Simulation summary

| Compound | System | Theory | Remark | Result |
|---|---|---|---|---|
| InGaZnO4 in the amorphous state | O atom (bonded to 2 In and 1 Ga; 2.88 Å from the defect) at an O vacancy holding one H (charge +1; as H on metal; the missing O was bonded to 1 In and 3 Zn; nearest metals Zn at 1.8 Å, Zn at 2.0 Å, In at 2.2 Å, Zn at 2.6 Å and Ga at 3.3 Å) | LAK on r2SCAN geometries | such values missed their lab check; a learned potential made the glass | oxygen-17 quadrupolar coupling C_Q 4.38 MHz |
| amorphous In-Ga-Zn oxide (In:Ga:Zn = 3:1:2) | O atom (bonded to 2 In and 1 Ga; 3.92 Å from the defect) at interstitial H (charge -1; as a hydroxyl; nearest metals In at 2.6 Å, In at 2.7 Å, In at 3.0 Å, In at 3.0 Å and In at 3.1 Å) | r2SCAN | such values missed their lab check; a learned potential made the glass; the structure isn't a minimum in HSE06; it may ionize in a larger cell; metals trap two of the electrons, and in HSE06 such forms are almost never as stable as charge +1; includes a lasting rearrangement of the glass | oxygen-17 quadrupolar coupling C_Q 5.78 MHz; quadrupolar asymmetry 0.46 |
| amorphous In-Ga-Zn oxide (In:Ga:Zn = 1:3:2) | O atom (bonded to 2 Ga and 1 Zn at 1.83 to 1.95 Å), defect-free, quenched sample 2 | r2SCAN with semicore states | such values missed their lab check; a learned potential made the glass | oxygen-17 quadrupolar coupling C_Q 5.09 MHz |
| amorphous In-Ga-Zn-O (In:Ga:Zn = 1:2:1) | O atom (bonded to 2 Ga and 1 Zn; 3.96 Å from the defect) at an O vacancy (charge 0; the missing O was bonded to 1 In and 2 Ga; nearest metals In at 1.6 Å, Ga at 1.7 Å, Ga at 2.1 Å, Ga at 3.5 Å and Ga at 3.7 Å) | HSE06 on r2SCAN geometries | such values missed their lab check; a learned potential made the glass | oxygen-17 quadrupolar coupling C_Q 3.26 MHz |
| amorphous indium gallium oxide with an atomic In:Ga ratio of 1:1 | O atom (bonded to 1 In and 2 Ga at 1.84 to 2.32 Å), melt-quench model no. 3, without defects | r2SCAN with semicore states | such values missed their lab check; a learned potential made the glass | oxygen-17 quadrupolar coupling C_Q 5.31 MHz |
| amorphous In-Ga-Zn-O (In:Ga:Zn = 1:3:6) | O atom (bonded to 1 In, 1 Ga and 1 Zn; 2.43 Å from the defect) at interstitial H (charge -1; as H on metal; nearest metals Zn at 1.6 Å, Zn at 1.7 Å, Ga at 2.3 Å, Zn at 2.9 Å and Zn at 3.0 Å) | HSE06 on r2SCAN geometries | such values missed their lab check; a learned potential made the glass; usually not the lowest form at this charge | oxygen-17 quadrupolar coupling C_Q 5.72 MHz |
| amorphous In-Ga-Zn oxide (In:Ga:Zn = 4:1:1) | O atom (bonded to 3 In and 1 Zn; 3.28 Å from the defect) at interstitial H (charge +1; as a hydroxyl; nearest metals In at 2.6 Å, Zn at 2.6 Å, In at 2.7 Å, In at 2.8 Å and Ga at 3.2 Å) | LAK on r2SCAN geometries | such values missed their lab check; a learned potential made the glass | oxygen-17 quadrupolar coupling C_Q 1.86 MHz |
| amorphous indium zinc oxide with an atomic In:Zn ratio of 1:5 | O atom (bonded to 4 Zn; 3.05 Å from the defect) at an O vacancy (charge +2; the missing O was bonded to 4 Zn; nearest metals Zn at 2.1 Å, Zn at 2.5 Å, Zn at 2.6 Å, Zn at 2.7 Å and Zn at 3.7 Å) | HSE06 on r2SCAN geometries | such values missed their lab check; a learned potential made the glass; includes a lasting rearrangement of the glass | oxygen-17 quadrupolar coupling C_Q 2.00 MHz |